With PBE+D3(BJ), we obtain for a sheet of ScSb3Se2Te4 (space group Pm) (2 layers) an average distance from each atom to its closest neighbor of 2.832 Å, a geometric thickness (center to center of the outermost atoms) of 16.93 Å and an average interlayer distance d of 9.895 Å.
With PBE, we obtain for the (010) surface of YScIn2N4 (space group C2/m) (6.7 Å film) an average distance from each atom to its closest neighbor of 2.163 Å, a slab thickness between the outermost nuclei of 5.470 Å and a minimum interatomic distance of 2.099 Å.
With PBE, we obtain for a ScGaO3(11-20) slab (space group R3c) (slab thickness = 5.2 Å) an average distance from each atom to its closest neighbor of 1.948 Å, a slab thickness between the outermost nuclei of 4.371 Å and a minimum interatomic distance of 1.851 Å.
Calculations on a polar orthorhombic zirconia(100) slab (slab thickness = 10.6 Å) with PBE yield an average distance from each atom to its closest neighbor of 2.018 Å, a slab thickness between the outermost nuclei of 10.24 Å and a minimum interatomic distance of 1.976 Å.
Calculations on an ordered NbAs0.5P0.5(010) slab (space group Imm2) (slab thickness = 3.4 Å) with PBE yield an average distance from each atom to its closest neighbor of 2.450 Å, a slab thickness between the outermost nuclei of 4.817 Å and a minimum interatomic distance of 2.411 Å.
Calculations on a two-dimensional crystal of Sc2BiSbSe4Te2 (space group Cm) (2 ML) with PBE+D3(BJ) yield an average distance from each atom to its closest neighbor of 2.797 Å, a geometric thickness (center to center of the outermost atoms) of 16.45 Å and an average interlayer distance d of 9.710 Å.
Calculations on a bcc tantalum(110) slab (slab thickness = 18.5 Å) with PBEsol yield an average distance from each atom to its closest neighbor of 2.804 Å, a slab thickness between the outermost nuclei of 16.07 Å and a minimum interatomic distance of 2.765 Å.
With PBEsol, we obtain for a NbWO4(010) slab (space group Cmmm) (slab thickness = 3.5 Å) an average distance from each atom to its closest neighbor of 1.960 Å, a slab thickness between the outermost nuclei of 2.652 Å and a minimum interatomic distance of 1.915 Å.
Calculations on an InGa2Al3Sb6(100) slab (space group C2) (slab thickness = 20.0 Å) with PBE yield an average distance from each atom to its closest neighbor of 2.699 Å, a slab thickness between the outermost nuclei of 18.63 Å and a minimum interatomic distance of 2.665 Å.
Calculations on an Ag2CuSn(010) slab (space group P21/m) (slab thickness = 4.6 Å) with PBEsol yield an average distance from each atom to its closest neighbor of 2.704 Å, a slab thickness between the outermost nuclei of 2.446 Å and a minimum interatomic distance of 2.606 Å.
With PBE, we obtain for the (10-11) surface of RhRu2 (space group P-3m1) (11.0 Å film) an average distance from each atom to its closest neighbor of 2.606 Å, a slab thickness between the outermost nuclei of 9.943 Å and a minimum interatomic distance of 2.552 Å.
Calculations on a niobium(001) slab (slab thickness = 21.5 Å) with PBE yield an average distance from each atom to its closest neighbor of 2.821 Å, a slab thickness between the outermost nuclei of 19.46 Å and a minimum interatomic distance of 2.750 Å.
With PBE, we obtain for a BaZn2Ga2(100) slab (space group P4/nmm) (slab thickness = 4.5 Å) an average distance from each atom to its closest neighbor of 2.735 Å, a slab thickness between the outermost nuclei of 2.821 Å and a minimum interatomic distance of 2.553 Å.
With PBE, we obtain for the (001) surface of Mg2ZnO3 (space group Immm) (9.1 Å film) an average distance from each atom to its closest neighbor of 2.047 Å, a slab thickness between the outermost nuclei of 7.556 Å and a minimum interatomic distance of 2.005 Å.
With PBE, we obtain for a silver(311) slab (slab thickness = 12.5 Å) an average distance from each atom to its closest neighbor of 2.880 Å, a slab thickness between the outermost nuclei of 11.06 Å and a minimum interatomic distance of 2.854 Å.
With PBEsol, we obtain for the (001) surface of orthorhombic PtSi (space group Pnma) (8.9 Å film) an average distance from each atom to its closest neighbor of 2.399 Å, a slab thickness between the outermost nuclei of 7.884 Å and a minimum interatomic distance of 2.369 Å.